Formula; System; Functional; Remark; Result
HCl(a) → Cl(a) + H(a) dissociation step on the Al-terminated Al3Ta(110) facet; -; harmonic transition-state theory on optB88-vdW//rev-vdW-DF2; the same calculation in rev-vdW-DF2 missed its lab check on barriers; "log10(kf/s⁻¹) at 200 °C 11.2; log10(kf/s⁻¹) at 300 °C 11.3; log10(kf/s⁻¹) at 400 °C 11.5; log10 γ at 300 °C, γ = reaction probability per gas-surface collision -0.3"
AlMe2(OiPr) adsorbed on Si(100)-(2×1), with one Cl on each dimer atom; coverage 0.85 per nm², reacted: split into AlC4H10OCl (with Cl from the surface, unbound) and CH3 (on Si), 1 Al-C bond opened; rev-vdW-DF2//r²SCAN+rVV10; "not checked against measurements; counts from the monomer, though the vapour can be largely dimers; other products may be lower"; energy of reactive adsorption from the gas phase, negative for exothermic adsorption -1.34 eV
alpha-phase Al2O3 with a clean exposed (0001) plane; ordered monolayer of the phosphonic acid C4H11O3P (R-PO(OH)2 → RPO3H* + H*, R = butyl, H* on a surface anion); optB88-vdW on rev-vdW-DF2 geometries; "not checked against measurements; a small difference, which magnifies errors; at one density or more, protons moved, so the layer isn't quite the equation's product; at one density or more, includes a rearrangement of the surface"; "ΔE_rxn per additional molecule for a coverage change from 2.56 to 3.41 nm⁻² (exothermic if negative) -2.0 eV; ΔE_rxn per additional molecule for a coverage change from 3.41 to 5.11 nm⁻² (exothermic if negative) -3.7 eV"
free-standing rs-GaN(100) (bulk space group Fm-3m, thickness of 5 cation layers); uncovered surfaces; r²SCAN+rVV10; not checked against measurements; "cation layer 1 effective coordination number (layers numbered from the surface, mean of top and bottom) 5.0; cation layer 2 effective coordination number (layers numbered from the surface, mean of top and bottom) 6.0; cation layer 3 effective coordination number (layers numbered from the surface, mean of top and bottom) 6.0"
free-standing (-111) slab of monoclinic (P21/c) HfO2 with 6 cation layers; bare, doped with 1 La for Hf and 1 interstitial H per 44 Å² cell, dopants in the middle layers; one-shot HSE06 on r²SCAN+rVV10 orbitals and geometries; "not checked against measurements; the k-mesh can miss a band edge"; "ionisation potential referenced to the higher of the two faces' vacuum levels 7.57 eV; lower of the two faces' vacuum levels minus the valence band edge energy 6.94 eV; electron affinity χ on the side with the higher vacuum level 2.75 eV; EEA on the low-vacuum-level side of the slab 2.12 eV; calculated E_gap (counting any surface states) 4.82 eV"
a regular O atom near the interface of amorphous Al2O3 on amorphous InGaZn4O7; 5.1 Å into the amorphous Al2O3 from interface 2, total charge +1, reaction: O-H → H on another O, sought towards the channel's middle; HISS + transition-state theory with a kT/h prefactor; "one path at one site in one model; not checked against measurements"; "decadic logarithm of the forward rate constant in 1/s, corrected for zero-point energy, at 125 °C -7.1; decadic logarithm of the forward rate constant in 1/s, corrected for zero-point energy, at 400 °C 1.3"
MgF2(110); reaction Mg(TMEDA)* + 2 F* → Mg vacancy + MgF2(TMEDA)(g) (TMEDA = tetramethylethylenediamine) at a top Mg atom (originally bonded to 5 F), 1.58 nm^2 surface supercell; RPBE//r²SCAN+rVV10; not checked against measurements; energy to desorb the etch product 2.90 eV
low-density a-SiO2; one N2 molecule, min.-energy site, 1 cell, d(center–nearest atom) = 3.19 Å in pristine glass, min. contact d(N···O) = 3.18 Å; r²SCAN+rVV10; "not checked against measurements; the glass is a bond-switching model"; "ΔE_sol (free gas → dissolved state, negative if exothermic) -0.25 eV; zero-point correction to the dissolution energy 0.02 eV"
antimonselite (diantimony triselenide); Si-on-Sb substitution (Si_Sb), substituting at Wyckoff site 4c with 5 Se around it at a mean 2.84 Å, best-case growth environment for doping, Si at -0.54 eV and Sb at 0 eV versus their elemental reservoirs; r²SCAN+rVV10 with HSE06 band edges; "a lower state may be missing; not checked against measurements"; "energy of formation for net charge +1 with the electron chemical potential at the VBM 0.20 eV; energy of formation for net charge 0 with the electron chemical potential at the VBM 1.34 eV; ΔHf (EF = E_VBM + Eg/2) 0.90 eV"
isolated system of one neutral magnesium atom and one neutral thallium atom; lowest electronic state found, relative to the separated-atom limit; scalar-relativistic CCSD(T); "not checked against measurements; lacks spin-orbit coupling, which matters here"; "interatomic potential at 0.9 Å 200.7 eV; interatomic potential at 1 Å 129.0 eV; interatomic potential at 1.1 Å 83.30 eV; interatomic potential at 1.2 Å 54.77 eV; interatomic potential at 1.3 Å 36.77 eV; interatomic potential at 1.4 Å 25.17 eV"
bare Ru(0001) slab; C atom (bonded to H, 2 C and Ru, and to 3 Ru of the surface) of intact adsorbed Ru(EtCp)2, coverage = 0.99/nm2; r²SCAN+rVV10; at best metastable, as a reacted form is lower; "bonded C–H distance 1.14 angstrom; internuclear distance of the carbon-carbon bond 1.48 angstrom; bonded C–Ru distance 2.23 angstrom; d_min(C_ads–Ru_surf) 2.37 angstrom; C-Ru bond length to surface (max) 2.56 angstrom; vertical distance above the highest heavy atom of the adsorbate-free surface 1.9 angstrom"
SiO2 on diamond(111); "O atom (bonded to 2 Si at 1.62 Å with an angle of 169°; 5.1 Å into the amorphous SiO2 from the interface) in a stack"; HSE06; one small model of the interface; IAO atomic charge of oxygen in the electronic ground state -0.92 e
Si–N bond cleavage in the silicon nitride cluster model Si(OH)3-N(SiH3)2 by HF with H3PO4 in aqueous solution; 3 more waters included explicitly, 1 mol dm⁻³ etchant with its components already associated, proceeds associatively; LC-ωPBE-D3(BJ)/SMD//B3LYP-D4; this method missed its lab check; "ΔG(INT3, adduct) vs. separated reactants at 25 °C 35.5 kJ/mol; ΔG‡ of TS4 (H transfer) measured from the separated reactants at 25 °C 41.1 kJ/mol; Gibbs free energy change from the separated reactants to the fourth intermediate (an adduct) at 25 °C 6.6 kJ/mol; G_rel of the 5th TS (Si-N bond scission, T = 25 °C, referenced to separated reactants) 12.0 kJ/mol; Gibbs free energy change from the separated reactants to the product complex at 25 °C -28.1 kJ/mol"
indium zinc oxide (amorphous, 5 In per 1 Zn); "O atom (bonded to 3 In and 1 Zn; 2.63 Å from the defect) at an O vacancy holding two H (charge 0; as two H on metals; the missing O was bonded to 4 In and 1 Zn; nearest metals Zn at 1.7 Å, In at 2.4 Å, In at 2.6 Å, In at 2.7 Å and In at 2.7 Å)"; r2SCAN; "not checked against measurements; a learned potential made the glass; with the core hole its sign may differ"; "initial-state O 1s core-level binding energy shift relative to the O average in the defect-free film 0.65 eV; change in the atom's initial-state O 1s binding energy on introducing the defect 0.29 eV"
the reaction AlI3* + NiCl2* → AlClI3* + NiCl* on Al/Ni-terminated NiAl(110); -; rev-vdW-DF2; "this method missed its lab check; close to its periodic image, so may depend on the cell's size; only an estimate, as no saddle converged; further bonds break past the saddle"; Ea relative to separately adsorbed reactants 0.32 eV
the reaction Mo(PhEt)2* → Mo(cyclo[C(CHCH3)CHCHCHCHCH])(PhEt)* + H* on Mo(110) precovered with 9.1 O per nm²; 1.75 nm² cell, PhEt: ethylbenzene; harmonic transition-state theory on RPBE//rev-vdW-DF2; includes a transfer of charge that depends on the cell, and is probably overstated; "log10(kf/s⁻¹) at 200 °C -7.7; log10(kf/s⁻¹) at 300 °C -4.1; log10(kf/s⁻¹) at 400 °C -1.6"